crystal, space group, case, functional, result
VZr₂S₄Te₂, Cm, "two-dimensional (2D) nanosheet, layer number N = 1", r2SCAN+D3(BJ), formation energy per atom -1.25 eV per atom
InV₂(1 0 0) surface, I4/mmm, 4.7-Å-thick slab, PBEsol, mean density of states in a window of roughly ±0.2 eV centred on EF 0.925 states/eV per atom
Ca4IrZn, C2/c, "(001) surface, 5.5 Å film", PBEsol, computed band gap 0.00 eV
BaTiAsPO8, P3, -, HSE06, computed band gap 4.55 eV